Computed values

[HSE] TiMo3 (space group Cmmm), (010) surface, 6.7 Å film: density of states N(E) averaged over approximately EF ± 0.2 eV = 0.995 states/eV per atom
[PET-OMAD-S (machine-learned potential)] orthorhombic Cu1 Sb1 Se1 (space group Pnma, #62), neutral Sb on the Se site (Sb_Se), relative to the pure elements, supercell of 24 atoms: formation enthalpy = 0.99 eV
[HSE] monoclinic Cu1 In2 Pd8 (100) (space group C2/m, #12), d_slab = 13.3 Å: WF = 4.36 eV
[GGA-PBEsol] tetragonal Ag1 C1 Ru1 Sc2 (space group P4/mmm, #123): density of states N(E) averaged over approximately EF ± 0.4 eV = 0.528 states/eV per atom
[HSEsol] monoclinic Ba4 I4 Te1 (010) (space group C2/m, #12), d_slab = 9.7 Å: computed energy gap = 0.00 eV
[MS-PBEl] monoclinic Ag1 Ca1 Sr1 (001) (space group C2/m, #12), d_slab = 14.5 Å (remark: doubtful: it includes the strain energy of another functional's geometry): γ_surf = 0.52 J m-2
[MACE-MPA-0 (machine-learned potential)] tetragonal Ag2 Mg1 Y1 (space group P4/mmm, #123): VRH shear modulus G = 23.38 GPa, polycrystalline Young's modulus (Hill) = 61.05 GPa, elastic constant C11 = 74.99 GPa, elastic constant C12 = 44.47 GPa, elastic constant C13 = 41.09 GPa, elastic constant C33 = 68.79 GPa
[SCAN] monoclinic Ge4 Nb1 W1 (110) (space group C2/m, #12), d_slab = 9.3 Å: density of states N(E) averaged over approximately EF ± 0.2 eV = 0.509 states/eV per atom
[GGA-PBEsol] monoclinic Au1 Cu1 Pd7 (space group Cm, #8): V/N = 14.5 Å^3/atom
[MACE-MPA-0 (machine-learned potential)] tetragonal Mo2 Ta1 Ti2 W1 (space group P4/mmm, #123): elastic constant C44 = 20.52 GPa, ΔH_mix relative to TaW3Mo2 (P4/mmm) and TaTi3Mo2 (P4/mmm) = 28.78 meV per atom, ν (Hill average) = 0.405, longitudinal sound velocity vl (polycrystalline) = 4.386 km s⁻¹, vt (polycrystal) = 1.752 km s⁻¹, θD from elastic constants = 232.7 K
[AM05] Ti2WAl (space group Fm-3m), (110) surface, 11.1 Å film (remark: doubtful: it includes the strain energy of another functional's geometry): γ_surf = 2.49 J m-2
[PET-OMat-S (machine-learned potential)] Ta4Nb2V (space group P21/m): V/N = 17.7 Å^3/atom
[HSE] TaRh5Ga4 (space group P4/mmm), (110) surface, 4.1 Å film: WF = 4.61 eV
[SG4] ZrCoSi (space group Pnma), Al substituting for Si, 1 in 8: density of states N(E) averaged over approximately EF ± 0.4 eV = 0.716 states/eV per atom
[MACE-MPA-0 (machine-learned potential)] cubic Ca6 O8 Ti1 (space group Fm-3m, #225), neutral O vacancy defect (Vac_O) (5-fold site), relative to the pure elements, supercell of 30 atoms: formation enthalpy = 6.47 eV
[r²SCAN] NiAgCu2Al6 (space group Cm), (010) surface, 8.2 Å film: WF = 4.68 eV